Simulation summary

crystal	case	functional	remark	E_ads of the reactant prior to reaction (more negative = stronger binding) [eV]	ΔE_rxn (separated reactants → product) [eV]
Si(100)(2×1)-F, one F atop each dimer atom	etch step (*Si)2GeF2 + HF(g) → (*Si)GeF3 + *SiH (HF breaking the Ge-Si back bond; once the site has reacted with 1 F2; Ge in place of the reacting Si atom), lateral cell area of 1.18 nm²	ωB97M-V//r²SCAN+rVV10	not checked against measurements	-0.38	-0.30